Simulation summary

NbO6Pb2Sn (I4mm) by DFT (PBEsol) → E_form -1.76 eV per atom
N3Nb2Ti (I4/mmm) by DFT (PBEsol) → electronic DOS in a window of about ±0.2 eV centered on the Fermi energy 0.469 states/eV per atom